DFT results

We ran transition-state theory on r2SCAN+rVV10 on MoCl5 adsorbed on a full inhibitor layer of trimethoxy(phenyl)silane (bound by SiPh(OMe)3 → SiC9H13O3* + ½ H2; 1.3 per nm²), less one molecule per cell, on pristine Mo(110) (1.54 nm² supercell, gas pressure 10 Pa) (remark: not checked against measurements; a better pose may have been missed; the adsorbed precursor is ionized, so this holds only at about one per cell; with estimated vibrations) and found that its common logarithm of the fraction of sites occupied by the intact molecule at equilibrium at 400 °C, disregarding reactions is -3.9.